Simulation summary

compound, symmetry, case, method, remark, result
BiSbSeTe2, R3m, "sheet, 3 layers", PBE+D3(BJ), doubtful, EA 4.44 eV
SrHBr, P4/nmm, "Cl_Br center, substituted fraction x = 1/16", r2SCAN+rVV10, -, substitution energy -0.36 eV